Q: What does ωB97X-D3(BJ) give for gaseous GaMe(O2CH) (name: (formato)(methyl)gallium)?
A: The Ga partial atomic charge (Hirshfeld) is 0.39 e, the net Hirshfeld charge on the Me ligand is -0.12 e, the Hirshfeld charge on the formato ligand is -0.28 e, the Hirshfeld ρs(Ga) is 0.73, the CH3 spin population (Hirshfeld) is 0.17 and the Hirshfeld spin population on the formato ligand is 0.10.

Q: What does ωB97X-D3(BJ) give for gaseous GaHI2⁺ (doublet, cation of: hydridodiiodogallium)?
A: The Ga partial atomic charge (Hirshfeld) is 0.54 e, the H partial atomic charge (Hirshfeld) is -0.01 e, the charge on each iodine atom by Hirshfeld partitioning is 0.23 e, the Hirshfeld ρs(Ga) is 0.01, the Hirshfeld ρs(H) is 0.00 and the Hirshfeld spin population on each I atom is 0.50.

Task: estimate the ωB97X-D3(BJ) result for gaseous Ga(MeCp)Me2 (name: dimethyl(methylcyclopentadienyl)gallium).
Answer: Ga partial atomic charge (Hirshfeld) 0.48 e, sum of Hirshfeld atomic charges over the MeCp ligand -0.15 e, least positive methyl ligand charge (Hirshfeld) -0.17 e and most positive Hirshfeld partial charge among the CH3 ligands -0.16 e

Task: estimate the ωB97X-D3(BJ) result for gaseous GaMe2(OSiMe3)⁺ (doublet, cation of: dimethyl(trimethylsiloxo)gallium).
Answer: Ga partial atomic charge (Hirshfeld) 0.65 e, Hirshfeld charge per methyl ligand -0.08 e, Hirshfeld charge on the trimethylsiloxo ligand 0.50 e, Hirshfeld ρs(Ga) 0.00, Hirshfeld fragment spin population per methyl ligand 0 and Hirshfeld spin population on the trimethylsiloxo ligand 0.99